compound; symmetry; system; theory; remark; result
first-order saddle point along the gas-phase silylation pathway from ZnCl2 + Si2Cl6 to Zn(SiCl3)Cl + SiCl4; -; on the S = 0 spin surface; ωB97X-D3(BJ); -; "Zn-Cl distance (breaking bond) 2.47 Å; bond order (Mayer) of the Zn–Cl bond undergoing cleavage 0.40; breaking-bond distance r(Si–Si) 2.76 Å; Si-Si Mayer bond order (breaking bond) 0.43; length of the developing zinc–silicon bond 2.47 Å; BO_Mayer(Zn–Si) of the forming bond 0.48"
initially clean asymmetric-dimer Ge(100)-p(2×2) with Br added to a coverage of 1.6 × 10¹⁴ atoms/cm²; -; recoil ejection of GeBr from the surface, GeBr with 3 Ge-Ge bonds to the surface given a translational kick straight out along the normal, its Ge starting 2.18 Å under the highest atom, in a 1.28 nm² cell at 0 K; r2SCAN meta-GGA; -; "average Ge–Ge bond distance to the substrate before the kick 2.49 Å; intra-group Ge-Br bond length in the unkicked structure 2.34 Å; initial net Bader charge of the group -0.09 e"
4H-silicon carbide; P63mc, No. 186; vanadium-for-silicon substitution adjacent to a phosphorus-for-carbon substitution, charge-state-specific ground-state geometry; HSE06 hybrid DFT; not checked against measurements; "ΔV_rel (q = +1, E_F = E_V) 13.1 Å^3; relaxation volume of the defect with charge +1, electron chemical potential at the CBM 13.5 Å^3; linear strain dependence of the formation energy under in-plane biaxial tension on (001), defect charge +1, Fermi level pinned at the valence band edge -499 meV/%; dE_f/dε for uniaxial stress ∥ [100] (ε > 0 in tension, q = +1, E_F = E_VBM, min. over orientations) -198 meV/%; formation energy change per unit tensile strain under [100] uniaxial stress, highest value over orientations, q = +1, E_F at the valence band maximum -196 meV/%"
bare W(110) substrate; -; ordered monolayer of the thiol C11H25NS (R-SH → RS* + ½ H2, R = 11-aminoundecyl); optB88-vdW on rev-vdW-DF2 geometries; "not checked against measurements; a small difference, which magnifies errors"; "incremental reaction energy per added molecule (3.54 → 4.04 nm⁻², negative if exothermic) -3.4 eV; incremental reaction energy per added molecule (4.04 → 4.72 nm⁻², negative if exothermic) -3.4 eV"
CF adsorbed on hydroxylated anatase TiO2(001), with 4.7 terminal OH per nm²; -; coverage 0.78 per nm², intact; rev-vdW-DF2//r²SCAN+rVV10; "not checked against measurements; a self-trapped state could be lower; the gap nearly closes, so it's sensitive to the cell and method; the real surface's reconstruction is left out; at best metastable, as a reacted form is lower in r2SCAN+rVV10; a bond of the surface opens"; adsorbate binding energy E_b (more negative = stronger binding) -3.26 eV
the gas-phase dissociative ionization e⁻ + NiCl2(OMe2) → NiCl(OMe2)⁺ + Cl + 2 e⁻; -; -; CCSD(T)//ωB97X-D3(BJ); not checked against measurements; thermochemical threshold at 0 K 10.96 eV
cubic diamond (carbon); -; nitrogen-nitrogen pair (NC–NC), charge +1, spin 1/2, about D3d symmetry, nucleus: C with 4 C at 1.54 Å, 4.85 Å from the atom with the most spin, mean of 6 alike; PBEsol on HSE06 geometries; -; "isotropic HFCC for ¹³C 1.78 MHz; axial component b of the carbon-13 hyperfine tensor (A∥ = a + 2b) 0.21 MHz; N↑ − N↓ in the atom's Voronoi cell 0.002 electrons"
amorphous In-Ga oxide (In:Ga = 1:1); -; "Ga atom (bonded to 4 O; 3.08 Å from the defect) at an O vacancy holding two H (charge +2; as one H on metal and a hydroxyl; the missing O was bonded to 3 Ga; nearest metals Ga at 1.9 Å, Ga at 2.0 Å, Ga at 2.4 Å, In at 3.3 Å and Ga at 3.3 Å)"; HSE06 on r²SCAN geometries; "such values missed their lab check; a learned potential made the glass"; ⁷¹Ga C_Q 14.5 MHz
N on O's site near the interface of SiO2 on Si(001); -; 0.5 Å into the amorphous SiO2 from interface 2, at a site bonded to 2 Si, Fermi level at the VBM of Si, against N2 molecules and O2 molecules; r2SCAN meta-GGA; "one site in one model; includes a wider rearrangement of the stack; not checked against measurements"; formation energy, charge state +1 5.59 eV
short-circuited Pt(111)/wurtzite Al0.67Sc0.33N(0001)/Pt(111) capacitor; -; 8 cation planes thick, ordered alloy with zigzag chains of the rarer cation, fcc Pt strained to fit the film, abrupt single-domain model, with Ru in place of the metal of the electrode's first plane at its top interface; LDA on r²SCAN+rVV10 geometries; "not checked against measurements; an electrode reconstructed; such voltages were far off in lab checks, mostly with the wrong sign"; built-in potential V_bi (n-type Schottky barrier at the top electrode minus that at the bottom, at D = 0) -0.28 V
HZO; Pc, No. 7; vacancy-scandium pair (VO–ScHf), on the O sublattice with 2 Hf and 1 Zr neighbours, average bond length 2.11 Å, total magnetization 1 μB for q = 0 and 0 μB for q = -1, in a metastable structure at q = -1; DD-r²SCAN; "the host also self-traps holes; such values missed their lab check"; "vertical luminescence energy for valence-band hole capture, initial defect charge -1 3.96 eV; Franck-Condon photoionization energy for hole release from charge 0 5.75 eV"
bare tetragonal SrTiO3(001), SrO-ended; -; ordered monolayer of the phosphonic acid C8H19O3P (R-PO(OH)2 → RPO3H* + H*, R = octyl, H* on a surface anion), surface density 2.2 molecules per nm², 2 in each cell; optB88-vdW on rev-vdW-DF2 geometries; "not checked against measurements; protons moved, so the layer isn't quite the equation's product; includes a rearrangement of the surface"; energy of reaction per attached molecule starting from the unfunctionalised substrate and the gas (negative if downhill) -4.36 eV
non-crystalline Ga2O3; -; "Ga atom (neighbours O at 1.85, 1.86 and 1.94 Å; H at 1.49 Å; nearest metal Ga at 2.91 Å; 1.49 Å from the defect) at interstitial H (charge -1; as H on metal; nearest metals Ga at 1.5 Å, Ga at 2.5 Å, Ga at 2.8 Å, Ga at 3.2 Å and Ga at 3.4 Å)"; r2SCAN meta-GGA; "not checked against measurements; a learned potential made the glass; usually not the lowest form at this charge; without the cell's charged background, about 0.2 eV higher per unit of positive charge; with the core hole its sign may differ"; "Ga 1s binding energy shift in the initial-state approximation, relative to the Ga mean in the pristine film -0.40 eV; initial-state Ga 1s core-level binding energy shift relative to the same atom in the defect-free structure -0.55 eV"
amorphous oxide of Ga and Zn in the atomic ratio 1:1; -; "O atom (bonded to 1 Ga and 3 Zn; 2.96 Å from the defect) at an O vacancy with one H 4.0 Å away (charge -1; as H on metal; the missing O was bonded to 2 Ga and 2 Zn; the metals nearest to the vacant site are Ga at 1.3 Å, Zn at 1.8 Å, Zn at 2.1 Å, Zn at 3.2 Å and Zn at 3.4 Å)"; HSE06 on r²SCAN geometries; "such values missed their lab check; a learned potential made the glass; metals trap two of the electrons"; C_Q (e²qQ/h) of ¹⁷O 2.81 MHz
adsorbate-free Pt(111); -; "surface Pt atom (bonded to 9 Pt, and to C and W of the adsorbate; 0.1 Å above the adsorbate-free surface's top heavy atom) beside the adsorbed product of the step W(CO)6 → W(CO)5* + CO*, surface coverage 0.94 nm⁻²"; r²SCAN+rVV10; "the program warned about the relaxation's electronic state; the product may have lower forms"; "d_min(Pt–Pt) 2.68 Å; maximum Pt–Pt bond length 3.13 Å; Pt(surface)-C(adsorbate) bond distance 2.20 Å; Pt(surface)-W(adsorbate) bond distance 2.64 Å"
clean (0001) surface of β-Si3N4; -; "Si atom (in C2H8NSi; bonded to 2 H and N, and to N of the surface) of reacted SiH3(NMe2) (split into C2H8NSi (on N and Si) and H (on Si)), surface coverage 0.67 nm⁻²"; r²SCAN on r²SCAN+rVV10 geometries; "the surface is metastable, as it has a lower form; other products may be lower"; "Bader effective charge of silicon in the ground state 2.82 e; Bader charge of Si with the core hole (hole charge included) 2.30 e; Bader electron gain ΔN of the adsorbate in response to core ionization (overestimates the transferred charge) 0.43"
SiHI2 adsorbed on Co/Si-terminated CoSi(100) precovered with 1.3 iPr-amd per nm²; -; 1.56 nm² cell, iPr-amd: N,N'-diisopropylacetamidinate; optB88-vdW//rev-vdW-DF2; "the same calculation in rev-vdW-DF2 missed its lab check on clean surfaces; a bond is so stretched that an adsorbate may be little more than its pieces"; formation energy w.r.t. HI(g) + SiH4(g) + H2(g) -3.72 eV
TS2 for Si–N bond cleavage in SiF3–N(SiH3)2 (silicon nitride cluster model) by HF2⁻ in water; -; "2 further explicit waters, etchant at 1 mol/L, associative path; at this point: Si-F forms and H transfer"; ωB97M-V/SMD//B3LYP-D4; -; "Si-N Wiberg bond order (bond to the leaving group) 0.64; IAO atomic charge at the Si centre 1.96 e; net atomic charge of the leaving N from IAO population analysis -1.34 e; forming-bond Si–F Wiberg index 0.22"
h-boron nitride; -; oxygen-magnesium pair (ON–MgB), at the measured lattice, charge +1, spin 1/2, about Cs symmetry, nucleus: B with 3 N at 1.42 to 1.45 Å, 1.42 Å from the atom with the most spin, mean of 2 alike; r²SCAN on HSE06 geometries; -; "C_Q(¹¹B) 3.80 MHz; N↑ − N↓ in the atom's Voronoi cell -0.001 electrons"
silicon; -; sulfur-nitrogen pair (SSi–NSi), total magnetic moment 0 μB for q = +1 and 1 μB for q = 0; HSE06 + one-dimensional multiphonon theory; "depends on the cell's size; other routes probably dominate; such values missed their lab check badly, and real capture can be far faster"; "electron capture cross section by direct multiphonon emission at 300 K for the defect in charge state +1 2e-14 cm²; electron capture cross section by direct multiphonon emission at 150 K for the defect in charge state +1 2.6e-14 cm²; electron capture cross section by direct multiphonon emission at 450 K for the defect in charge state +1 1.8e-14 cm²; C_n (300 K, direct multiphonon capture, defect charge q = +1 before capture) 4.1e-07 cm³/s; local Arrhenius activation energy of the electron-capture cross-section σ_n at about 300 K, trap charge +1 before capture -0.01 eV"
cubic ruthenium monosilicide; Pm-3m, No. 221; under (123)[-1-11] shear, all other stress components relaxed; GGA-PBEsol; -; "shear force per unit deformed area at 1.4% shear strain 1.80 GPa; shear force per unit deformed area at 3.5% shear strain 4.71 GPa; shear force per unit deformed area at 7% shear strain 9.89 GPa; shear force per unit deformed area at 10.5% shear strain 14.4 GPa; shear force per unit deformed area at 14% shear strain 17.1 GPa"
TaC; Fm-3m; He trapped at a vacancy of C, He next to 3 Ta and 3 C, including the vacancy's formation, He taken from He gas, removed C referred to the pure element; RPBE on rescaled r²SCAN geometries; not checked against measurements; "solution energy without ZPE correction 4.40 eV; zero-point-corrected dissolution energy (zero-point term from r²SCAN) 4.48 eV"
amorphous In-Ga-Zn-O (In:Ga:Zn = 1:3:6); -; "O atom (bonded to 3 Ga; to 3 Ga and 1 Zn without the defect; 2.34 Å from the defect) at an O vacancy (charge 0; the missing O was bonded to 1 Ga and 3 Zn; nearest metals Zn at 1.5 Å, Ga at 2.2 Å, Zn at 2.4 Å, Zn at 2.6 Å and Ga at 3.1 Å)"; LAK on r²SCAN geometries; "such values missed their lab check; a learned potential made the glass; it may ionize in a larger cell"; C_Q (e²qQ/h) of ¹⁷O 5.45 MHz
cubic rhodium aluminide; Pm-3m, No. 221; yttrium diffusion via vacancies, substituting for Al, as a complex with a vacant Al site; RPBE on r²SCAN geometries; "the same calculation in r2SCAN missed its lab check; an upper bound"; diffusion activation energy at constant vacancy concentration 1.70 eV